Within r2SCAN meta-GGA, Ag3 Hf1 Na1 Te4 (P-43m) is found to have a formation energy of -0.59 eV per atom.